Within DD-PBE0 on HSE06 geometries, a nearest-neighbor Be$_\text{C}$–Sn$_\text{C}$ pair in C (Fd$\bar{3}$m) (charge +1, spin 1/2, about Cs symmetry, nucleus: C with 4 C at 1.52 to 1.55 Å, 2.37 Å from the atom with the most spin, mean of 4 alike) is found to have an isotropic ¹³C hyperfine coupling a of 8.07 MHz, an axial ¹³C hyperfine coupling b (A∥ = a + 2b) of 2.97 MHz and a net spin on the atom (in its Voronoi cell) of 0.020 electrons.
Within r2SCAN on HSE06 geometries, the point defect Au$_\text{Si}$ in 3C-SiC (3C polytype, charge -2, spin 1/2, about Cs symmetry, nucleus: C with 4 Si at 1.87 to 1.90 Å, 6.38 Å from the atom with the most spin, mean of 2 alike) (remark: in a test radical the isotropic part was over 25% off the all-electron value) is found to have an isotropic ¹³C hyperfine coupling a of 16.3 MHz and an axial ¹³C hyperfine coupling b (A∥ = a + 2b) of 2.02 MHz.